Simulation summary

| compound | system | functional | remark | infrared intensity (per cell, summed over both in-plane directions) [km/mol] |
|---|---|---|---|---|
| (101)-oriented alpha-cristobalite SiO2 with 4.9 Q3 Si-OH surface sites per nm² | band of the bend of OH bonded to Si (mixed with the Si-O stretch of OH bonded to Si; motion of the slab's own bonds; the lower in wavenumber of 2 such; one mode per cell) at the reacting site before the step O-SiMe3* + Sn(NMe2)4 → O-Sn(NMe2)3* + SiMe3(NMe2) (earlier: SiMe3(NMe2) binds at O-H and loses NMe2 as HNMe2), computational cell 1.6 nm² in area | GGA-PBEsol | not checked against measurements; rough, from few k-points | 77 |